Simulation summary

## LaCu2O4 [I41/a]
DFT-PBEsol results
formation energy from the elements: -1.72 eV/atom

## LuBiO3 [Pnma]
DFT-HSE06 results
formation energy from the elements: -2.35 eV/atom

## Mg4SeTe3 [Amm2]
DFT-HSE06 results
formation energy from the elements: -1.11 eV/atom

## Ta5Nb5C2N3 [P3m1]
DFT-PBEsol results
formation energy from the elements: -0.82 eV/atom